DFT results

Crystal  Space group  System  Method  Result
Mg4S3Te  Pm, No. 6  substitutional Bi impurity at the Te site (site 2 of 2), 1 out of 4  r2SCAN meta-GGA  theoretical HOMO-LUMO energy gap ΔE_HL 0.000 eV
GdB12 (001)  Fm-3m, No. 225  7.5 Å thick layer  DFT (PBEsol)  surface energy per unit area 3.94 J/m^2